crystal, case, theory, ⟨d(Si–N)⟩ over 4 N neighbors of the defect Si [Å], net spin magnetic moment [μ_B]
aluminum nitride AlN, "Al-site Ti paired with Al-site Si, q = +1, point group C1", r2SCAN meta-GGA, 1.770, 1